DFT results

| crystal | space group | system | method | result |
|---|---|---|---|---|
| hexagonal HfZr2VN4 | P-6m2 | - | DFT-r2SCAN | E_f -1.59 eV/atom |
| rhombohedral Fe7Co | R-3m | - | SevenNet-l3i5 (machine-learned potential) | lowest zone-centre optic mode frequency (negative when imaginary) 120.9 cm⁻¹ |
| NaNiO2 | P21/c | +1.5% shear strain between [100] and [010] | PET-OMat-S (machine-learned potential) | energy difference ΔE with respect to the unstrained lattice 0.394 meV per atom; shear stress τ 0.819 GPa |
| tetragonal ordered Sc0.5Al0.5N | P4/nmm | - | DFT-PBEsol | lowest zone-centre optic mode frequency (negative when imaginary) 169.2 cm⁻¹ |
| ZnScGaSeS2Te | P1 | - | DFT-r2SCAN | E_f -1.06 eV/atom |
| tetragonal RbKLi2Se2 | P4mm | - | MACE-MPA-0 (machine-learned potential) | G_H 14.28 GPa; Hill Young's modulus E_H 35.12 GPa; C11 49.56 GPa; C12 8.39 GPa; C13 13.31 GPa; C33 29.29 GPa |
| LaAgSi | I41md | +2.4% biaxial strain in the (001) plane, other dimensions held | DFT-HSE06 | theoretical electronic band gap 0.00 eV |
| rhombohedral ordered CuS0.8Te0.2 | R3m | - | DFT-PBEsol | theoretical electronic band gap 0.00 eV |
| tetragonal ordered AlP0.8Sb0.2 | I-4 | -4.5% (001) biaxial strain | DFT-PBEsol | energy difference ΔE with respect to the unstrained lattice 35.13 meV per atom; mean in-plane normal stress in the tension-positive convention -5.950 GPa |
| monoclinic Ca6S5Se | C2/m | - | DFT-HSE06 | theoretical electronic band gap 3.31 eV |
| orthorhombic WRuCoNi | Pmmm | +2% (001) biaxial strain | DFT-PBEsol | lowest zone-centre optic mode frequency (negative when imaginary) 104.5 cm⁻¹ |
| tetragonal Ba2TaSnO6 | P4/mmm | - | MACE-MPA-0 (machine-learned potential) | lowest zone-centre optic mode frequency (negative when imaginary) -57.82 cm⁻¹ |